Crystal  Space group  System  Functional  Result
C22H12S4  P-1, #2  at 3 gigapascals  RS-DDH  calculated E_gap 2.49 eV
Ti2Fe2Ir2AlGa  P-4m2  -  DFT-r2SCAN  lattice constant a 4.210 angstrom; c-axis length 5.956 angstrom; density ρ 10.83 g/cm³; average nearest-neighbor distance ⟨dNN⟩ 2.573 angstrom